DFT results

ZnSiPAs (space group R3m, No. 160) | WC | average DOS within approximately ±0.2 eV of the Fermi level 0.261 states/eV per atom | avg. Fermi velocity vF 4.154 10⁵ m/s
MnSnNBi (space group P3m1, No. 156) | RPBE (remark: not the ground state) | average DOS within approximately ±0.2 eV of the Fermi level 0.517 states/eV per atom | avg. Fermi velocity vF 3.994 10⁵ m/s | DOS spin polarization near EF -2.63 % | highest spin magnetic moment among all atomic sites 3.955 μ_B
PbWS₂Se₂ (space group P2/m, No. 10), uniaxial [001] strain of +1.6%, laterally clamped | rev-vdW-DF2 (remark: doubtful) | average DOS within approximately ±0.2 eV of the Fermi level 0.348 states/eV per atom
C54 TiSi2 (space group Fddd) | WC | average DOS within approximately ±0.2 eV of the Fermi level 0.366 states/eV per atom
face-centered cubic Ti | PBE | average DOS within approximately ±0.2 eV of the Fermi level 1.721 states/eV per atom | avg. Fermi velocity vF 3.366 10⁵ m/s | shear modulus (VRH average) 33.17 GPa | Young's modulus (Voigt–Reuss–Hill average) 90.26 GPa | elastic stiffness c11 129.1 GPa | elastic stiffness c12 97.51 GPa [measured: Ti (P63/mmc): shear modulus 43.8 GPa (293 K), Young's modulus 110 GPa (approximate)]
body-centered tetragonal Sn (space group I4/mmm, No. 139) | PBEsol+SOC | average DOS within approximately ±0.2 eV of the Fermi level 0.518 states/eV per atom | avg. Fermi velocity vF 15.30 10⁵ m/s
VMoN₂ (space group P6₃/mmc, No. 194), ε_biax = -0.8% in the (0001) plane | LAK | average DOS within approximately ±0.2 eV of the Fermi level 0.260 states/eV per atom
Na₄Rh₂HgSi (space group R3m, No. 160) | LDA | average DOS within approximately ±0.2 eV of the Fermi level 0.412 states/eV per atom